| crystal | symmetry | method | harmonic average of the effective mass of holes over crystal directions [mₑ] |
|---|---|---|---|
| PbH3BCl5NSi | P21/m | r2SCAN+rVV10 | 3.230 |